r2SCAN + spin-orbit coupling predicts that TlCdCl3 [No. 62] has a magnitude of the valence-band spin splitting of 0.00 meV, a spin-splitting coefficient αVB of 0.00 eV Å, a SOC-induced conduction-band spin splitting of 0.00 meV and a conduction band spin splitting parameter αc of 0.00 eV Å.
r2SCAN + spin-orbit coupling predicts that Li4P2O7 [No. 2] has a magnitude of the valence-band spin splitting of 0.00 meV, a spin-splitting coefficient αVB of 0.00 eV Å, a SOC-induced conduction-band spin splitting of 0.00 meV and a conduction band spin splitting parameter αc of 0.00 eV Å.
r2SCAN + spin-orbit coupling gives OsSbSe [P21/c] a magnitude of the valence-band spin splitting of 0.00 meV, a spin-splitting coefficient αVB of 0.00 eV Å, a SOC-induced conduction-band spin splitting of 0.00 meV and a conduction band spin splitting parameter αc of 0.00 eV Å.
r2SCAN + spin-orbit coupling predicts that Cu3TeS3Br [No. 160] has a magnitude of the valence-band spin splitting of 0.00 meV, a spin-splitting coefficient αVB of 0.11 eV Å and a SOC-induced conduction-band spin splitting of 0.00 meV.
r2SCAN + spin-orbit coupling gives MgGa2GeO6 [C2/c] a magnitude of the valence-band spin splitting of 0.00 meV, a spin-splitting coefficient αVB of 0.00 eV Å, a SOC-induced conduction-band spin splitting of 0.00 meV and a conduction band spin splitting parameter αc of 0.00 eV Å.
r2SCAN + spin-orbit coupling gives C23H16O [No. 2] a magnitude of the valence-band spin splitting of 0.00 meV, a spin-splitting coefficient αVB of 0.00 eV Å, a SOC-induced conduction-band spin splitting of 0.00 meV and a conduction band spin splitting parameter αc of 0.00 eV Å.
r2SCAN + spin-orbit coupling predicts that C7H10F6O4 [No. 15] has a magnitude of the valence-band spin splitting of 0.00 meV, a spin-splitting coefficient αVB of 0.00 eV Å, a SOC-induced conduction-band spin splitting of 0.00 meV and a conduction band spin splitting parameter αc of 0.00 eV Å.
r2SCAN + spin-orbit coupling gives NaZn(CO3)(OH) [No. 7] a magnitude of the valence-band spin splitting of 0.00 meV and a SOC-induced conduction-band spin splitting of 0.00 meV.